Ga<sub>2</sub>Ag<sub>4</sub>Mg in I4/mmm
functional: r2SCAN meta-GGA
mean Bader charge on magnesium atoms: 1.53 e
mean Bader charge on silver atoms: -0.47 e
mean Bader charge on gallium atoms: 0.18 e

InMnPbBr<sub>5</sub> in C2/c
functional: r²SCAN+U+rVV10 shifted to the HSE06 gap
photon energy hν at the 1 per micron onset of direct absorption: 3.86 eV
calculated absorption onset energy minus bandgap: 0.15 eV
photon energy hν at the 10 per micron onset of direct absorption: 4.06 eV
linear absorption coefficient (direct transitions, 589 nm): 0.00 per μm
ideal solar conversion efficiency of a 0.5 micron thick PV cell without phonon-assisted absorption: 0.2 %

AlIn<sub>5</sub> in I4/mcm
functional: r2SCAN meta-GGA
5s-projected local density of states at the Fermi level per eV per indium atom: 0.13
5p-projected local density of states at the Fermi level per eV per indium atom: 0.32
3p-projected local density of states at the Fermi level per eV per aluminum atom: 0.23

SrAgZnAl2 in Imm2
functional: r2SCAN meta-GGA
free-carrier plasma energy without interband screening: 5.64 eV
smallest principal Drude plasma energy ħω_p: 5.35 eV
lowest volume plasmon energy E<sub>p</sub>: 11.72 eV
−ε′/ε″ (633 nm): 0.48
solar absorptance at zero transmittance: 36 %
light transmittance τ<sub>v</sub> of a 10 nm layer: 32 %

CsTeSe<sub>3</sub> in P2<sub>1</sub>/c
functional: r²SCAN+rVV10
ratio of bulk modulus to shear modulus: 2.07
v<sub>l</sub>: 2.49 km s⁻¹
v<sub>t</sub>: 1.35 km s⁻¹
mean acoustic wave velocity: 1.51 km s⁻¹
Debye temperature T<sub>D</sub>: 139 K
lower limit of lattice thermal conductivity: 0.28 W/(m K)

IrRhTe<sub>4</sub> in P2/m
functional: r²SCAN+rVV10
interband part of Im ε(ω) at a photon energy of 3 eV: 13
interband part of Im ε(ω) at a photon energy of 5 eV: 8.1

In<sub>2</sub>CoMg in Cmcm
functional: r2SCAN meta-GGA
Co 3d electron count per atom (filled states): 8.0
centre of gravity of the occupied Co 3d states with respect to the Fermi energy: -1.74 eV
In 5s electron count per atom (filled states): 1.2
centre of gravity of the occupied In 5s states with respect to the Fermi energy: -5.62 eV
In 5p electron count per atom (filled states): 2.5
centre of gravity of the occupied In 5p states with respect to the Fermi energy: -3.26 eV

ordered Mg<sub>0.5</sub>Cd<sub>0.5</sub>Se in I-42d
functional: r²SCAN+rVV10
mean Bader charge on magnesium atoms: 1.65 e
mean Bader charge on cadmium atoms: 0.82 e
mean Bader charge on selenium atoms: -1.23 e

MgMoF6 in C2/m
functional: r²SCAN+U+rVV10
E<sub>f</sub>: -3.10 eV per atom

MoNa<sub>2</sub>F<sub>5</sub> in C2/c
functional: r²SCAN+U shifted to the HSE06 gap
photon energy hν at the 1 per micron onset of direct absorption: 4.70 eV
calculated absorption onset energy minus bandgap: 0.72 eV
photon energy hν at the 10 per micron onset of direct absorption: 7.99 eV
linear absorption coefficient (direct transitions, 589 nm): 0.00 per μm
ideal solar conversion efficiency of a 0.5 micron thick PV cell without phonon-assisted absorption: 0.0 %

NpAuTlS<sub>3</sub> in Cmcm
functional: r2SCAN meta-GGA
minimum Au–S interatomic distance: 2.33 Å
minimum Np–S interatomic distance: 2.69 Å
minimum Tl–S interatomic distance: 3.16 Å

Ba2Pd6AuP in C2/m
functional: r2SCAN meta-GGA
Re(ε) at 633 nm: 2.5
ε<sub>2</sub> at 633 nm: 19

CdPd<sub>4</sub>Sc<sub>3</sub> in R-3m
functional: r2SCAN meta-GGA
E<sub>f</sub>: -0.84 eV per atom

WV<sub>12</sub>Si<sub>3</sub> in Pmmm
functional: r2SCAN meta-GGA
electric field gradient (EFG) V<sub>zz</sub> at tungsten nuclei: 8.64 ×10²¹ V/m²
asymmetry parameter of the electric field gradient at W: 0.79

Ta2Cr3Al in R-3m
functional: r2SCAN meta-GGA
free-carrier plasma energy without interband screening: 4.24 eV
smallest principal Drude plasma energy ħω_p: 3.88 eV
lowest volume plasmon energy E<sub>p</sub>: 21.59 eV
solar absorptance at zero transmittance: 38 %
light transmittance τ<sub>v</sub> of a 10 nm layer: 14 %
width of the hyperbolic region: 0.00 eV

MgMnO<sub>5</sub>As in P2<sub>1</sub>2<sub>1</sub>2<sub>1</sub>
functional: r²SCAN+U
elastic constant C<sub>44</sub>: 29.2 GPa
elastic constant C<sub>55</sub>: 44.3 GPa
elastic constant C<sub>66</sub>: 14.3 GPa

Au<sub>4</sub>Ho in I4/m
functional: r2SCAN meta-GGA
ω<sub>p</sub>: 4.92 eV
rms Fermi velocity ⟨v_F²⟩^(1/2): 7.63 ×10⁵ m/s
figure of merit ρ<sub>0λ</sub>: 17.3 ×10⁻¹⁶ Ω m²
ħω_p,min: 4.89 eV
max. plasma freq.: 4.94 eV
best-axis ρλ: 16.4 ×10⁻¹⁶ Ω m²

CeKTe<sub>2</sub> in R-3m
functional: HSE06 hybrid DFT
calculated minimum direct band gap: 2.38 eV

RhNbTa<sub>2</sub> in P4/mmm
functional: r2SCAN meta-GGA
5d-projected local density of states at the Fermi level per eV per tantalum atom: 0.67
4d-projected local density of states at the Fermi level per eV per niobium atom: 0.89
4d-projected local density of states at the Fermi level per eV per rhodium atom: 0.65

Bi<sub>2</sub>Sr<sub>3</sub>Na<sub>3</sub>P in P-62m
functional: r2SCAN meta-GGA
r2SCAN-calculated gap in the absence of spin-orbit effects: 1.15 eV

(C<sub>4</sub>H<sub>4</sub>N<sub>2</sub>)(C<sub>2</sub>I<sub>2</sub>F<sub>4</sub>) in P-1
functional: r²SCAN+rVV10
E<sub>f</sub>: -0.42 eV per atom

In<sub>4</sub>Bi<sub>3</sub>S<sub>10</sub> in P-1
functional: r2SCAN meta-GGA
cell volume per atom: 23.5 Å3/atom

Ga<sub>3</sub>MgSr in Cmcm
functional: r2SCAN meta-GGA
DOS(E<sub>F</sub>): 0.35 per eV per atom

SrFe(SeO4)2 in P-1
functional: r²SCAN+U
mean Bader charge on strontium atoms: 1.72 e
mean Bader charge on iron atoms: 1.58 e
mean Bader charge on selenium atoms: 2.93 e
mean Bader charge on oxygen atoms: -1.14 e